r2SCAN predicts that YSi2 in P6/mmm (uniaxially strained by +3.6% along [1-100]) (remark: doubtful) has an energy relative to the unstrained cell of -8.616 meV/atom. MACE-MPA-0 (machine-learned potential) gives cubic CaZrF6 ((001) biaxial strain, ε∥ = +2.4%, ε⊥ = 0) an energy relative to the unstrained cell of 9.309 meV/atom and a mean in-plane stress, positive in tension of 2.844 GPa. r2SCAN predicts that stannite Cu2CdSiTe4 in I-42m (-1% uniaxial strain along [100]) has an energy relative to the unstrained cell of 0.360 meV/atom and a uniaxial stress, positive in tension of -0.413 GPa. r2SCAN predicts that Pb3CdSnS5 in R3m (uniaxial strain ∥ [0001]: +1%, transverse dimensions constant) has an energy relative to the unstrained cell of 0.699 meV/atom and a uniaxial stress, positive in tension of 0.904 GPa.